1. rhombohedral ordered AlP0.5As0.5 in R3m, (11-20)-oriented surface, t_film = 9.9 Å: HSE06@PBE E_vac − E_CBM 4.34 eV
2. rhombohedral ordered Ge0.25Si0.75 in R3m, (11-20)-oriented surface, 7.8 Å slab, dangling bonds saturated with H: r2SCAN+rVV10 E_vac − E_CBM 3.40 eV
3. tetragonal Mg2CaSn2S5 in I4/mmm, (100)-oriented surface, t_film = 4.0 Å: PW91 E_vac − E_CBM 2.80 eV
4. CO2 in P3121, (0001) surface, 6.1 Å film: PBEsol E_vac − E_CBM 4.10 eV
5. rhombohedral ordered AlSe0.5S0.5 in R3m, nanosheet, 1-layer: HSE06@PBE (remark: doubtful) E_vac − E_CBM 3.67 eV
6. rhombohedral PbSnSeTe in R3m, (11-20)-oriented surface, t_film = 8.8 Å: r2SCAN E_vac − E_CBM 3.75 eV
7. rock-salt AgCl in Fm-3m, (110) surface, 9.6 Å film: HSE06 E_vac − E_CBM 4.02 eV; vs measured: AgCl (Fm-3m): electron affinity = 3 eV
8. chalcopyrite silver indium sulfide, (110)-oriented surface, t_film = 6.2 Å: HSE06@PBE E_vac − E_CBM 4.05 eV
9. monoclinic WMo2S3Se3 in Cm, nanosheet, 2 ML: HSEsol (remark: doubtful) E_vac − E_CBM 3.41 eV
10. HfSn3Se8 in P2/m, sheet, 2 layers: PBE E_vac − E_CBM 5.60 eV
11. rhombohedral InAlAsSb in R3m, (11-20)-oriented surface, t_film = 8.6 Å: LDA E_vac − E_CBM 4.28 eV
12. orthorhombic ordered Al0.5Ga0.5N in Pca2_1, (100)-oriented surface, t_film = 11.0 Å: PBEsol E_vac − E_CBM 3.72 eV